{"formula": "InAuNiSn", "sg": "C2/m", "xc": "HSEsol", "theoretical electronic band gap [eV]": 0.0}